Simulation summary

Crystal  Symmetry  Case  Theory  Remark  Result
ZnInGa (001)  C2/m  slab thickness = 6.0 Å  rev-vdW-DF2  doubtful  electronic density of states near the Fermi level (within about 0.2 eV) 0.388 states/eV per atom
Y3AuZn2  P4/mmm  -  WC  -  electronic density of states near the Fermi level (within about 0.2 eV) 0.827 states/eV per atom
FeNi5 (010)  Cmmm  slab thickness = 15.6 Å  HSE06 hybrid DFT  -  electronic density of states near the Fermi level (within about 0.2 eV) 0.251 states/eV per atom; largest single-site spin moment (m_max) 3.454 μ_B
CoTe  P4/nmm  2D sheet, number of layers: 2  HSE06 hybrid DFT  -  electronic density of states near the Fermi level (within about 0.2 eV) 0.746 states/eV per atom